Formula & Symmetry & Theory & Calculated smallest direct gap [eV] \\
\hline
lanthanum bismuth aluminum oxide (LaBiAl2O6) & No. 121 & HSE06@PBE & 4.075 \\